Simulation summary

## Si(001)-(2×1):H with one C atom immediately below the reaction site, which is itself not part of the H coverage, reaction Cl* + H* → HCl(g) (recombinative desorption) at neighbouring atoms of two dimers in one row (Si-Cl and Si-H), surface cell area 2.36 nm²
r2SCAN+rVV10 results
remark: this method missed its lab check on barriers; the saddle may be that of another motion
forward activation energy: 3.09 eV
Ea,rev (from adsorbed products): 0.07 eV
overall reaction barrier, maximum energy rise from any state to a subsequent state, including product desorption: 3.27 eV

## hydroxylated α-cristobalite SiO2(101) with 4.9 single silanols per nm², reaction O-SiH2I* + NH3 → O-SiH2(NH2)* + HI (co-reactant's ligand exchange; following O-H* + SiH2I2 → O-SiH2I* + HI; the grafted Si is bonded to one O of the surface), surface cell area 1.63 nm²
r2SCAN+rVV10 results
remark: this method missed its lab check on barriers; a lower path may exist; the saddle covers only part of the step
activation barrier from the adsorbed state: 0.58 eV
ΔE‡ measured from the infinitely separated reactants: -0.12 eV
Eb,rev from an intermediate state: 0.54 eV
overall reaction barrier, maximum energy rise from any state to a subsequent state, including product desorption: 0.74 eV

## (001)-oriented tetragonal SrTiO3 with a clean SrO-terminated surface, etch step *Sr + *OH + HCl(g) → *Sr-Cl + H2O(g) (HCl turning OH into H2O, with its Cl going to Sr; once the site has reacted with 1 HCl), surface unit cell of 1.21 nm²
rev-vdW-DF2//r2SCAN+rVV10 results
remark: not checked against measurements; a barrierless path may exist; a higher saddle may lie on the way; the saddle covers only a later part of the step
intrinsic activation energy (relative to the adsorbed reactant): 0.27 eV
relative energy of the transition state, with the separated reactants as zero: -0.40 eV
overall activation energy with desorption included, taken as the largest climb from any state to a later one: 0.98 eV

## 2×1-reconstructed Si(100) with both atoms of each dimer terminated by one H apiece, reaction Si-H* + HfCl4 → Si-Cl* + HfHCl3, 1.18 nm² surface unit cell
HSE06-D3(BJ)//r2SCAN+rVV10 results
remark: r2SCAN+rVV10 missed its lab check on barriers
Ea from the adsorbed state: 1.15 eV
transition-state level, with the zero of energy at the separated reactants: 0.46 eV

## clean (2×2)-reconstructed GaN(000-1) with gallium adatoms, reaction C3H8(g) → CH(CH3)2* + H* (dissociative adsorption; CH(CH3)2 goes to the Ga adatom and H to the N rest atom) at an adatom and the nearest rest atom (bare Ga and bare N), surface cell area 1.05 nm²
r2SCAN+rVV10 results
remark: this method missed its lab check on barriers
activation barrier from the adsorbed state: 1.11 eV
ΔE‡ measured from the infinitely separated reactants: 0.62 eV
reverse reaction barrier: 3.21 eV
overall kinetic barrier (largest cumulative energy climb between any state and a later one): 1.11 eV

## Ge(110) surface with its remaining dangling bonds terminated by H, reaction SiH3Cl(g) → SiH3* + Cl* (dissociative adsorption) at two bonded surface atoms (bare Ge and bare Ge), surface cell area 1.36 nm²
HSE06-D3(BJ)//r2SCAN+rVV10 results
remark: r2SCAN+rVV10 missed its lab check on barriers
activation barrier from the adsorbed state: 0.50 eV
ΔE‡ measured from the infinitely separated reactants: 0.01 eV
reverse reaction barrier: 1.78 eV
overall kinetic barrier (largest cumulative energy climb between any state and a later one): 0.50 eV

## amorphous Ta2O5 with 4.7 OH/nm², reaction O-H* + TiCl4 → O-TiCl3* + HCl (first ligand exchange), surface cell area 1.27 nm²
RPBE//r2SCAN+rVV10 results
remark: r2SCAN+rVV10 missed its lab check on barriers; a lower path may exist; one patch of a glass that a learned potential made
activation barrier from the adsorbed state: 0.25 eV
ΔE‡ measured from the infinitely separated reactants: 0.36 eV
Ea,rev (from adsorbed products): 0.60 eV
overall reaction barrier, maximum energy rise from any state to a subsequent state, including product desorption: 0.36 eV

## Cl-passivated Si(001)-(2×1), reaction SiH4(g) + Cl* → H* + SiH3Cl(g) (exchange with a surface group; the two bonds swap partners) at a surface Ge atom next to Si, surface cell area 2.36 nm²
r2SCAN+rVV10 results
remark: not checked against measurements; other bonds change too
activation barrier from the adsorbed state: 1.36 eV
ΔE‡ measured from the infinitely separated reactants: 1.23 eV
Ea,rev (from adsorbed products): 1.37 eV